Simulation summary

We ran RPBE//r2SCAN+rVV10 on the reaction Sc(Me2amd)2* + F* → Sc vacancy + ScF(Me2amd)2(g) (Me2amd = N,N'-dimethylacetamidinate) at a top Sc atom (originally bonded to 6 F) on sixfold-coordinated site on ScF3(100) (surface unit cell of 1.62 nm²) (remark: not checked against measurements; a state may be metastable; includes a rearrangement of the surface; the vacancy's form may be peculiar to r2SCAN+rVV10) and found that its E_des of the etch product is 1.97 eV. When the reaction ZrBr2* + 2 F* → Zr vacancy + ZrF2Br2(g) at a top Zr atom (originally bonded to 6 F; already out on the surface, 6.4 Å from its lattice site) on fluorinated m-ZrO2(-111) with 18.0 F/nm² (on a reconstructed surface, cell area 1.33 nm²) is calculated with HSE06-D3(BJ)//r2SCAN+rVV10 (remark: not checked against measurements; the surface has many rebuilt forms, and lower ones may exist; the surface is metastable, as it has a lower form), the E_des of the etch product is 2.62 eV. We ran HSE06-D3(BJ)//r2SCAN+rVV10 on the reaction Fe(hfac)3* → Fe vacancy + Fe(hfac)3(g) at a top Fe atom (originally bonded to 5 F) on FeF3(01-12) surface at its five-coordinated site (surface unit cell of 1.33 nm²) (remark: not checked against measurements; a state may be metastable; another spin state is close in energy; crowded by its periodic images) and found that its E_des of the etch product is 1.69 eV. We ran rev-vdW-DF2//r2SCAN+rVV10 on the reaction ZrH2* + 2 F* → Zr vacancy + ZrH2F2(g) at a top Zr atom (originally bonded to 6 F) on amorphous form of ZrF4 (surface unit cell of 1.39 nm²) (remark: not checked against measurements; one site of one small amorphous model) and found that its E_des of the etch product is 2.90 eV. When the reaction La(en)* + 3 Cl* → La vacancy + LaCl3(en)(g) (en = ethylenediamine) at a top La atom (originally bonded to 8 Cl) on LaCl3(10-10) (1.96 nm² cell) is calculated with RPBE//r2SCAN+rVV10 (remark: not checked against measurements), the E_des of the etch product is 1.65 eV. When the reaction AlI2* + F* → Al vacancy + AlFI2(g) at a top Al atom (originally bonded to 5 F) on α-phase AlF3(11-20) (surface unit cell of 1.39 nm²) is calculated with ωB97M-V//r2SCAN+rVV10 (remark: not checked against measurements; a state may be metastable), the E_des of the etch product is 3.50 eV. When the reaction Hf(OCH3)3* + F* → Hf vacancy + HfF(OCH3)3(g) at a top Hf atom (originally bonded to 6 F) on amorphous HfF4 (1.39 nm² cell) is calculated with HSE06-D3(BJ)//r2SCAN+rVV10 (remark: not checked against measurements; one site of one small amorphous model), the E_des of the etch product is 3.62 eV. We ran rev-vdW-DF2//r2SCAN+rVV10 on the reaction Sr(NH2)* + F* → Sr vacancy + SrF(NH2)(g) at a top Sr atom (originally bonded to 7 F) on (111) surface of SrF2 (surface unit cell of 1.29 nm²) (remark: not checked against measurements) and found that its E_des of the etch product is 5.88 eV. We ran ωB97M-V//r2SCAN+rVV10 on the reaction Ga(CO)* + 3 F* → Ga vacancy + GaF3(CO)(g) at a top Ga atom (originally bonded to 5 F) on GaF3(01-12) surface at its five-coordinated site (surface unit cell of 2.01 nm²) (remark: not checked against measurements) and found that its E_des of the etch product is 4.90 eV. When the reaction Al(acnac)* + 2 F* → Al vacancy + AlF2(acnac)(g) (acnac = 4-iminopent-2-en-2-olate) at a top Al atom (originally bonded to 3 F and 3 O) on fluorinated α-Al2O3(0001) with 10.2×10¹⁴ F/cm² (on a reconstructed surface, cell area 1.37 nm²) is calculated with HSE06-D3(BJ)//r2SCAN+rVV10 (remark: not checked against measurements; the surface has many rebuilt forms, and lower ones may exist), the E_des of the etch product is 5.47 eV. When the reaction Co(NMe2)* + Cl* → CoCl(NMe2)(g) at the added Co atom (originally bonded to 4 Cl) on CoCl2(10-14) with one added CoCl2 unit (surface unit cell of 1.49 nm²) is calculated with rev-vdW-DF2//r2SCAN+rVV10 (remark: not checked against measurements; its electronic state is in doubt), the E_des of the etch product is 1.94 eV. We ran ωB97M-V//r2SCAN+rVV10 on the reaction YH3* → Y vacancy + YH3(g) at a top Y atom (originally bonded to 3 O and 3 F) on F-terminated bixbyite Y2O3(111) (3.1 F nm⁻²) (surface unit cell of 1.94 nm²) (remark: not checked against measurements) and found that its E_des of the etch product is 8.98 eV. We ran r2SCAN+rVV10 on the reaction Sn(C2H5)2* + 2 F* → Sn vacancy + SnF2(C2H5)2(g) at a top Sn atom (originally bonded to 6 F) on (001) surface of SnF4 (surface unit cell of 1.65 nm²) (remark: not checked against measurements; a state may be metastable) and found that its E_des of the etch product is 3.71 eV. When the reaction La(OH)3* → La vacancy + La(OH)3(g) at a top La atom (originally bonded to 9 F) on (0001) surface of LaF3 (surface unit cell of 1.33 nm²) is calculated with r2SCAN+rVV10 (remark: not checked against measurements), the E_des of the etch product is 6.53 eV. When the reaction Pb(NMe2)* + F* → Pb vacancy + PbF(NMe2)(g) at a top Pb atom (originally bonded to 7 F) on β-PbF2(111) (1.35 nm² cell) is calculated with r2SCAN+rVV10 (remark: not checked against measurements; may include a rearrangement of the surface; the vacancy's form may be peculiar to r2SCAN+rVV10), the E_des of the etch product is 2.04 eV. We ran rev-vdW-DF2//r2SCAN+rVV10 on the reaction BaCl* + F* → Ba vacancy + BaFCl(g) at a top Ba atom (originally bonded to 7 F) on (111) surface of BaF2 (surface unit cell of 1.48 nm²) (remark: not checked against measurements) and found that its E_des of the etch product is 5.52 eV. When the reaction Sn(OiPr)3* + F* → Sn vacancy + SnF(OiPr)3(g) at a top Sn atom (originally bonded to 5 O and 1 F) on surface-fluorinated rutile-type SnO2(110) with an areal F density of 9.3 nm⁻² (surface unit cell of 1.29 nm²) is calculated with HSE06-D3(BJ)//r2SCAN+rVV10 (remark: not checked against measurements; a state may be metastable; sensitive to the slab's thickness), the E_des of the etch product is 3.38 eV. When the reaction Zn(CH3)* + F* → Zn vacancy + ZnF(CH3)(g) at a top Zn atom (originally bonded to 5 F) on (101) surface of ZnF2 (surface unit cell of 1.32 nm²) is calculated with ωB97M-V//r2SCAN+rVV10 (remark: not checked against measurements), the E_des of the etch product is 2.16 eV. We ran HSE06-D3(BJ)//r2SCAN+rVV10 on the reaction Ca(OCH3)2* → Ca vacancy + Ca(OCH3)2(g) at a top Ca atom (originally bonded to 7 F) on (111) surface of CaF2 (surface unit cell of 1.52 nm²) (remark: not checked against measurements) and found that its E_des of the etch product is 6.32 eV. When the reaction Pd(NMe3)2* + 2 Cl* → Pd vacancy + PdCl2(NMe3)2(g) at a top Pd atom (originally bonded to 4 Cl) on α-PdCl2(110) (1.55 nm² cell) is calculated with rev-vdW-DF2//r2SCAN+rVV10 (remark: not checked against measurements; a state may be metastable), the E_des of the etch product is 2.15 eV. We ran r2SCAN+rVV10 on the reaction Fe(hfac)2* → Fe(hfac)2(g) at the added Fe atom (originally bonded to 4 Fe) on Fe(110) with an adatom (surface unit cell of 1.44 nm²) (remark: not checked against measurements; crowded by its periodic images) and found that its E_des of the etch product is 5.49 eV. We ran HSE06-D3(BJ)//r2SCAN+rVV10 on the reaction Zn(tfac)* + Cl* → Zn vacancy + ZnCl(tfac)(g) (tfac = trifluoroacetylacetonate) at a top Zn atom (originally bonded to 4 Cl) on δ-ZnCl2 cut to expose its (100) plane (surface unit cell of 1.82 nm²) (remark: not checked against measurements) and found that its E_des of the etch product is 2.24 eV. When the reaction CdI* + F* → Cd vacancy + CdFI(g) at a top Cd atom (originally bonded to 7 F) on (111) surface of CdF2 (surface unit cell of 1.50 nm²) is calculated with rev-vdW-DF2//r2SCAN+rVV10 (remark: not checked against measurements), the E_des of the etch product is 3.76 eV. When the reaction InCl3(PEt3)2* + 3 H* (on O) → In vacancy holding 3 H + InCl3(PEt3)2(g) at a top In atom (originally bonded to 5 O) on bare bixbyite In2O3(111) (1.78 nm² cell) is calculated with RPBE//r2SCAN+rVV10 (remark: not checked against measurements; a state may be metastable), the E_des of the etch product is -0.38 eV. We ran rev-vdW-DF2//r2SCAN+rVV10 on the reaction Hf(Me2amd)2* + 2 F* → Hf vacancy + HfF2(Me2amd)2(g) (Me2amd = N,N'-dimethylacetamidinate) at a top Hf atom (originally bonded to 6 F) on (-111) surface of HfF4 (surface unit cell of 1.78 nm²) (remark: not checked against measurements) and found that its E_des of the etch product is 3.43 eV. We ran RPBE//r2SCAN+rVV10 on the reaction Mn(C2H5)2* → Mn vacancy + Mn(C2H5)2(g) at a top Mn atom (originally bonded to 5 Cl) on (10-14) surface of MnCl2 (surface unit cell of 1.58 nm²) (remark: not checked against measurements; a state may be metastable) and found that its E_des of the etch product is 0.13 eV. We ran RPBE//r2SCAN+rVV10 on the reaction LaCl3(py)2* + 3 H* (on O) → La vacancy holding 3 H + LaCl3(py)2(g) (py = pyridine) at a top La atom (originally bonded to 6 O) on clean (0001) face of hexagonal-phase La2O3 (surface unit cell of 1.20 nm²) (remark: not checked against measurements; a state may be metastable) and found that its E_des of the etch product is -0.13 eV. We ran rev-vdW-DF2//r2SCAN+rVV10 on the reaction Mg(OiPr)2* → Mg vacancy + Mg(OiPr)2(g) at a top Mg atom (originally bonded to 5 F) on (110) surface of MgF2 (surface unit cell of 1.58 nm²) (remark: not checked against measurements; a state may be metastable) and found that its E_des of the etch product is 5.13 eV. When the reaction Ti(NMe2)4* → Ti vacancy + Ti(NMe2)4(g) at a top Ti atom (originally bonded to 4 O and 2 F) on anatase TiO2(101) after fluorination to 10.3 F nm⁻² (surface unit cell of 1.16 nm²) is calculated with HSE06-D3(BJ)//r2SCAN+rVV10 (remark: not checked against measurements; a state may be metastable), the E_des of the etch product is 2.43 eV.